{"formula": "isolated Cu adatom on the single-layer W0.75Cu0.25/W(110) surface alloy", "xc": "transition-state theory on r2SCAN+rVV10", "remark": "not checked against measurements; the added element's arrangement is assumed", "rate per path of hopping in the easiest direction (25 °C) [s⁻¹]": 27000, "rate per path of hopping in the easiest direction (100 °C) [s⁻¹]": 1.1e+06, "rate per path of hopping in the easiest direction (250 °C) [s⁻¹]": 7.3e+07, "rate per path of hopping in the easiest direction (400 °C) [s⁻¹]": 7.5e+08}
{"formula": "S monomer on Co(0001)", "xc": "transition-state theory on RPBE", "remark": "the same calculation in r2SCAN+rVV10 missed its lab check on barriers", "rate per path of hopping in the easiest direction (25 °C) [s⁻¹]": 1.5e+09, "rate per path of hopping in the easiest direction (100 °C) [s⁻¹]": 7.6e+09, "rate per path of hopping in the easiest direction (250 °C) [s⁻¹]": 4.7e+10, "rate per path of hopping in the easiest direction (400 °C) [s⁻¹]": 1.3e+11}
{"formula": "a single Zn adatom on Ta(110)", "xc": "transition-state theory on RPBE with r2SCAN+rVV10's prefactor", "remark": "the same calculation in r2SCAN+rVV10 missed its lab check on barriers; only a scale, as the barrier is under 3 kT", "rate per path of hopping in the easiest direction (400 °C) [s⁻¹]": 8e+10}
{"formula": "single Si adatom on unpassivated Ti-terminated TiN(111)", "xc": "transition-state theory on RPBE with rev-vdW-DF2's prefactor", "remark": "the same calculation in r2SCAN+rVV10 missed its lab check on barriers; the program warned about an electronic state; the slab's magnetism may be an artefact", "rate per path of hopping in the easiest direction (25 °C) [s⁻¹]": 2.2e+08, "rate per path of hopping in the easiest direction (100 °C) [s⁻¹]": 1.6e+09, "rate per path of hopping in the easiest direction (250 °C) [s⁻¹]": 1.5e+10, "rate per path of hopping in the easiest direction (400 °C) [s⁻¹]": 5.4e+10}
{"formula": "individual Ag adatom on the (2×1) reconstruction of Si(100) with all dimer atoms singly H-terminated", "xc": "transition-state theory on r2SCAN+rVV10", "remark": "this method missed its lab check on barriers; it lies within the top layers, so is no ordinary adatom; only a scale, as the barrier is under 3 kT", "rate per path of hopping in the easiest direction (100 °C) [s⁻¹]": 7.6e+10, "rate per path of hopping in the easiest direction (250 °C) [s⁻¹]": 1.6e+11, "rate per path of hopping in the easiest direction (400 °C) [s⁻¹]": 2.3e+11}
{"formula": "isolated Ni adatom on Ni(111) biaxially stretched by 1.5%", "xc": "transition-state theory on RPBE", "remark": "not checked against measurements; only a scale, as the barrier is under 3 kT", "rate per path of hopping in the easiest direction (100 °C) [s⁻¹]": 1.2e+11, "rate per path of hopping in the easiest direction (250 °C) [s⁻¹]": 2.8e+11, "rate per path of hopping in the easiest direction (400 °C) [s⁻¹]": 4.5e+11}
{"formula": "one Ru atom adsorbed on two Ni monolayers grown pseudomorphically on Cu(111)", "xc": "transition-state theory on r2SCAN+rVV10 with PBEsol's prefactor", "remark": "not checked against measurements; the added element's arrangement is assumed; only a scale, as the barrier is under 3 kT", "rate per path of hopping in the easiest direction (250 °C) [s⁻¹]": 2.9e+11, "rate per path of hopping in the easiest direction (400 °C) [s⁻¹]": 4.8e+11}
{"formula": "a single Mo adatom on one layer of pseudomorphic Pt on Ir(111)", "xc": "transition-state theory on RPBE with r2SCAN+rVV10's prefactor", "remark": "not checked against measurements; functionals disagree on its spin; the added element's arrangement is assumed; only a scale, as the barrier is under 3 kT", "rate per path of hopping in the easiest direction (400 °C) [s⁻¹]": 1.6e+11}
{"formula": "a single Ni adatom on bare NiAl(110)", "xc": "transition-state theory on rev-vdW-DF2 with r2SCAN+rVV10's prefactor", "remark": "the same calculation in r2SCAN+rVV10 missed its lab check on barriers", "rate per path of hopping in the easiest direction (25 °C) [s⁻¹]": 330000, "rate per path of hopping in the easiest direction (100 °C) [s⁻¹]": 8.6e+06, "rate per path of hopping in the easiest direction (250 °C) [s⁻¹]": 3.6e+08, "rate per path of hopping in the easiest direction (400 °C) [s⁻¹]": 2.8e+09}
{"formula": "a single Ru adatom on monolayer 1T-SnS2", "xc": "transition-state theory on PBEsol with r2SCAN+rVV10's prefactor", "remark": "the same calculation in r2SCAN+rVV10 missed its lab check on barriers; assumes that the spin changes freely along the path; functionals disagree on its spin", "rate per path of hopping in the easiest direction (25 °C) [s⁻¹]": 6e-33, "rate per path of hopping in the easiest direction (100 °C) [s⁻¹]": 7.1e-24, "rate per path of hopping in the easiest direction (250 °C) [s⁻¹]": 1.6e-13, "rate per path of hopping in the easiest direction (400 °C) [s⁻¹]": 8.6e-08}
{"formula": "isolated W adatom on graphene", "xc": "transition-state theory on PBEsol with r2SCAN+rVV10's prefactor", "remark": "the same calculation in r2SCAN+rVV10 missed its lab check on barriers; assumes that the spin changes freely along the path; functionals disagree on its spin", "rate per path of hopping in the easiest direction (25 °C) [s⁻¹]": 1.4e+07, "rate per path of hopping in the easiest direction (100 °C) [s⁻¹]": 1.2e+08, "rate per path of hopping in the easiest direction (250 °C) [s⁻¹]": 1.4e+09, "rate per path of hopping in the easiest direction (400 °C) [s⁻¹]": 5.6e+09}
{"formula": "isolated Co adatom on the bare GaAs(110) surface", "xc": "transition-state theory on r2SCAN+rVV10", "remark": "this method missed its lab check on barriers; it lies within the top layers, so is no ordinary adatom; assumes that the spin changes freely along the path", "rate per path of hopping in the easiest direction (25 °C) [s⁻¹]": 33000, "rate per path of hopping in the easiest direction (100 °C) [s⁻¹]": 1.3e+06, "rate per path of hopping in the easiest direction (250 °C) [s⁻¹]": 9.2e+07, "rate per path of hopping in the easiest direction (400 °C) [s⁻¹]": 9.6e+08}
{"formula": "a single O adatom on Al(111)", "xc": "transition-state theory on RPBE with r2SCAN+rVV10's prefactor", "remark": "the same calculation in r2SCAN+rVV10 missed its lab check on barriers", "rate per path of hopping in the easiest direction (25 °C) [s⁻¹]": 4.7, "rate per path of hopping in the easiest direction (100 °C) [s⁻¹]": 1400, "rate per path of hopping in the easiest direction (250 °C) [s⁻¹]": 900000, "rate per path of hopping in the easiest direction (400 °C) [s⁻¹]": 3.3e+07}
{"formula": "single Cu adatom on 1.5% biaxially tensile-strained Ru(0001)", "xc": "transition-state theory on PBEsol with r2SCAN+rVV10's prefactor", "remark": "not checked against measurements; only a scale, as the barrier is under 3 kT", "rate per path of hopping in the easiest direction (400 °C) [s⁻¹]": 2e+11}
{"formula": "single P adatom on 1L-MoS₂", "xc": "transition-state theory on PBEsol with r2SCAN+rVV10's prefactor", "remark": "the same calculation in r2SCAN+rVV10 missed its lab check on barriers", "rate per path of hopping in the easiest direction (25 °C) [s⁻¹]": 1.6e+06, "rate per path of hopping in the easiest direction (100 °C) [s⁻¹]": 2.2e+07, "rate per path of hopping in the easiest direction (250 °C) [s⁻¹]": 4.4e+08, "rate per path of hopping in the easiest direction (400 °C) [s⁻¹]": 2.3e+09}
{"formula": "one Mo ad-atom on Mo(110) covered by 1.0 ML of pseudomorphic Ta", "xc": "transition-state theory on r2SCAN+rVV10", "remark": "not checked against measurements; the added element's arrangement is assumed", "rate per path of hopping in the easiest direction (25 °C) [s⁻¹]": 51000, "rate per path of hopping in the easiest direction (100 °C) [s⁻¹]": 1.8e+06, "rate per path of hopping in the easiest direction (250 °C) [s⁻¹]": 1e+08, "rate per path of hopping in the easiest direction (400 °C) [s⁻¹]": 9.4e+08}
{"formula": "a single Ir adatom on bare β-Si3N4(0001)", "xc": "transition-state theory on PBEsol with r2SCAN+rVV10's prefactor", "remark": "the same calculation in r2SCAN+rVV10 missed its lab check on barriers; the surface is metastable, as it has a lower form", "rate per path of hopping in the easiest direction (25 °C) [s⁻¹]": 1.3e-37, "rate per path of hopping in the easiest direction (100 °C) [s⁻¹]": 1.1e-27, "rate per path of hopping in the easiest direction (250 °C) [s⁻¹]": 2.5e-16, "rate per path of hopping in the easiest direction (400 °C) [s⁻¹]": 4.8e-10}
{"formula": "a single Ta adatom on bare θ-TaN(0001), ending in Ta", "xc": "transition-state theory on RPBE with rev-vdW-DF2's prefactor", "remark": "the same calculation in r2SCAN+rVV10 missed its lab check on barriers", "rate per path of hopping in the easiest direction (25 °C) [s⁻¹]": 1e+09, "rate per path of hopping in the easiest direction (100 °C) [s⁻¹]": 4.3e+09, "rate per path of hopping in the easiest direction (250 °C) [s⁻¹]": 2.3e+10, "rate per path of hopping in the easiest direction (400 °C) [s⁻¹]": 5.7e+10}
{"formula": "Co monomer on Ag(111)", "xc": "transition-state theory on r2SCAN+rVV10", "remark": "this method missed its lab check on barriers; only a scale, as the barrier is under 3 kT", "rate per path of hopping in the easiest direction (25 °C) [s⁻¹]": 2.3e+11, "rate per path of hopping in the easiest direction (100 °C) [s⁻¹]": 3.6e+11, "rate per path of hopping in the easiest direction (250 °C) [s⁻¹]": 6e+11, "rate per path of hopping in the easiest direction (400 °C) [s⁻¹]": 7.9e+11}
{"formula": "a single H adatom on bare β-Mo2N(001)", "xc": "transition-state theory on RPBE with rev-vdW-DF2's prefactor", "remark": "the same calculation in r2SCAN+rVV10 missed its lab check on barriers", "rate per path of hopping in the easiest direction (25 °C) [s⁻¹]": 1.2e+08, "rate per path of hopping in the easiest direction (100 °C) [s⁻¹]": 1.3e+09, "rate per path of hopping in the easiest direction (250 °C) [s⁻¹]": 2.1e+10, "rate per path of hopping in the easiest direction (400 °C) [s⁻¹]": 9.5e+10}
{"formula": "Co monomer on Pd(111)", "xc": "transition-state theory on r2SCAN+rVV10 with PBEsol's prefactor", "remark": "this method missed its lab check on barriers; the slab's magnetism may be an artefact; only a scale, as the barrier is under 3 kT", "rate per path of hopping in the easiest direction (250 °C) [s⁻¹]": 2.1e+11, "rate per path of hopping in the easiest direction (400 °C) [s⁻¹]": 3.8e+11}
{"formula": "single Cu adatom on 1.5% biaxially tensile-strained Rh(111)", "xc": "transition-state theory on RPBE with PBEsol's prefactor", "remark": "not checked against measurements; only a scale, as the barrier is under 3 kT", "rate per path of hopping in the easiest direction (250 °C) [s⁻¹]": 2e+11, "rate per path of hopping in the easiest direction (400 °C) [s⁻¹]": 3.4e+11}
{"formula": "homoepitaxial Au adatom on Au(111) under 1.5% biaxial compressive strain", "xc": "transition-state theory on RPBE with r2SCAN+rVV10's prefactor", "remark": "not checked against measurements; only a scale, as the barrier is under 3 kT", "rate per path of hopping in the easiest direction (250 °C) [s⁻¹]": 1.5e+11, "rate per path of hopping in the easiest direction (400 °C) [s⁻¹]": 2.4e+11}
{"formula": "single W adatom on 1L-WSe₂", "xc": "transition-state theory on HSE06//r2SCAN+rVV10 with r2SCAN+rVV10's prefactor", "remark": "the same calculation in r2SCAN+rVV10 missed its lab check on barriers; the adatom is metastable, as it's lower once it enters or rearranges the surface", "rate per path of hopping in the easiest direction (25 °C) [s⁻¹]": 3.5e+10, "rate per path of hopping in the easiest direction (100 °C) [s⁻¹]": 9.2e+10}